{"formula": "hexagonal InTi₄GeC₂", "sg": "P6̄m2", "xc": "SevenNet-0 (machine-learned potential)", "enthalpy of formation [eV atom⁻¹]": -0.81}
{"formula": "tetragonal In₄Pd₅Hf", "sg": "P4/mmm", "xc": "PET-OMat-S (machine-learned potential)", "enthalpy of formation [eV atom⁻¹]": -0.55}
{"formula": "rhombohedral Ag₃Fr₃Sb₂", "sg": "R3̄m", "xc": "PET-MAD-S 1.6 (machine-learned potential)", "enthalpy of formation [eV atom⁻¹]": -0.35}
{"formula": "rhombohedral TcNa₂I₆", "sg": "R3̄", "case": "atomically thin sheet, 1-layer slab", "xc": "MACE-MPA-0 (machine-learned potential)", "remark": "doubtful: it includes the strain energy of another functional's geometry", "enthalpy of formation [eV atom⁻¹]": -0.76}
{"formula": "ZrTa3W8", "sg": "P3m1", "xc": "HSE06 hybrid DFT", "enthalpy of formation [eV atom⁻¹]": 0.02}
{"formula": "rhombohedral Al₂In₂BAs₅", "sg": "R3m", "xc": "TM", "remark": "doubtful: it includes the strain energy of another functional's geometry", "enthalpy of formation [eV atom⁻¹]": -0.04}
{"formula": "orthorhombic Al₆Au₂Pd", "sg": "Immm", "xc": "DFT (PBEsol)", "enthalpy of formation [eV atom⁻¹]": -0.51}
{"formula": "orthorhombic Hf₃CSb", "sg": "Cmcm", "xc": "DFT (PBEsol)", "enthalpy of formation [eV atom⁻¹]": -0.77}
{"formula": "BeHg3Te4", "sg": "I-42m", "xc": "LAK", "remark": "doubtful: it includes the strain energy of another functional's geometry", "enthalpy of formation [eV atom⁻¹]": -0.08}
{"formula": "HgZn2Se2Te", "sg": "P3m1", "xc": "r2SCAN meta-GGA", "enthalpy of formation [eV atom⁻¹]": -0.55}
{"formula": "monoclinic Sn₃Ge₄S₃Te₄", "sg": "Cm", "xc": "BEEF-vdW", "remark": "doubtful: it includes the strain energy of another functional's geometry", "enthalpy of formation [eV atom⁻¹]": -0.23}
{"formula": "monoclinic Re₂Mo₃S₇Te₃", "sg": "Cm", "case": "atomically thin sheet, 1-layer slab", "xc": "rVV10", "enthalpy of formation [eV atom⁻¹]": -0.42}
{"formula": "orthorhombic AgMgSr", "sg": "Pnma", "xc": "r²SCAN+D4", "remark": "doubtful: it includes the strain energy of another functional's geometry", "enthalpy of formation [eV atom⁻¹]": -0.21}
{"formula": "monoclinic Ti₂Hf₇Ni₉", "sg": "Cm", "xc": "OFR2", "remark": "doubtful: it includes the strain energy of another functional's geometry", "enthalpy of formation [eV atom⁻¹]": -0.40}
{"formula": "Ba2PbZr3O9", "sg": "C2", "xc": "LAK", "remark": "doubtful: it includes the strain energy of another functional's geometry", "enthalpy of formation [eV atom⁻¹]": -3.37}
{"formula": "orthorhombic Al₆Zn₆Y₂Gd", "sg": "Fmmm", "xc": "MACE-MPA-0 (machine-learned potential)", "enthalpy of formation [eV atom⁻¹]": -0.41}
{"formula": "monoclinic Cu₃Co₃Ta₂", "sg": "Cm", "xc": "PET-OMat-S (machine-learned potential)", "enthalpy of formation [eV atom⁻¹]": -0.04}
{"formula": "tetragonal AlCa₂Sr", "sg": "P4/mmm", "xc": "r2SCAN meta-GGA", "enthalpy of formation [eV atom⁻¹]": -0.08}
{"formula": "CdMg4O5", "sg": "I-4", "xc": "DFT (PBEsol)", "enthalpy of formation [eV atom⁻¹]": -2.35}
{"formula": "tetragonal Al₂Zn₄Ca", "sg": "I4/mmm", "xc": "HSE06 hybrid DFT", "remark": "doubtful: it includes the strain energy of another functional's geometry", "enthalpy of formation [eV atom⁻¹]": -0.11}
{"formula": "orthorhombic AlLa₂Si", "sg": "Pmc2₁", "xc": "rev-vdW-DF2", "remark": "doubtful: it includes the strain energy of another functional's geometry", "enthalpy of formation [eV atom⁻¹]": -0.60}
{"formula": "In4GaAs5", "sg": "I-4", "xc": "MACE-MPA-0 (machine-learned potential)", "enthalpy of formation [eV atom⁻¹]": -0.26}
{"formula": "monoclinic La₈Sb₄AsS₃", "sg": "C2/m", "xc": "MACE-MPA-0 (machine-learned potential)", "enthalpy of formation [eV atom⁻¹]": -1.61}
{"formula": "hexagonal Bi₂SnZr₆", "sg": "P6̄2m", "xc": "HSE06 hybrid DFT", "remark": "doubtful: it includes the strain energy of another functional's geometry", "enthalpy of formation [eV atom⁻¹]": -0.50}
{"formula": "Mg2GaGe", "sg": "P21/m", "xc": "r2SCAN meta-GGA", "enthalpy of formation [eV atom⁻¹]": -0.18}
{"formula": "tetragonal YLaMg", "sg": "I4mm", "xc": "r2SCAN meta-GGA", "enthalpy of formation [eV atom⁻¹]": -0.05}
{"formula": "monoclinic Al₈Pt₄WRu", "sg": "C2/m", "xc": "r2SCAN meta-GGA", "enthalpy of formation [eV atom⁻¹]": -0.84}
{"formula": "tetragonal Al₂Te₅", "sg": "I4/m", "xc": "r2SCAN meta-GGA", "enthalpy of formation [eV atom⁻¹]": -0.40}
{"formula": "rhombohedral TiIn₃Sc₃Se₈", "sg": "R3̄m", "xc": "AM05", "remark": "doubtful: it includes the strain energy of another functional's geometry", "enthalpy of formation [eV atom⁻¹]": -1.22}
{"formula": "tetragonal Sn₂Sc₂Mg", "sg": "P4/mbm", "xc": "r2SCAN meta-GGA", "enthalpy of formation [eV atom⁻¹]": -0.56}
{"formula": "orthorhombic Al₂GaRu₃", "sg": "Cmmm", "xc": "HSE06 hybrid DFT", "remark": "doubtful: it includes the strain energy of another functional's geometry", "enthalpy of formation [eV atom⁻¹]": -0.69}
{"formula": "trigonal Pd₃Mg₂Sb", "sg": "P3̄m1", "xc": "PET-MAD-S 1.6 (machine-learned potential)", "enthalpy of formation [eV atom⁻¹]": -0.66}